At the r2SCAN+rVV10 level, BaPdPuSe3 (Cmcm) shows a net magnetic moment μ of 0.0 μ_B/atom.
At the r2SCAN meta-GGA level, ScNb₅Mo₆ (Immm) shows an Im ε_inter at ħω = 3 eV of 20 and an Im ε_inter at ħω = 5 eV of 18.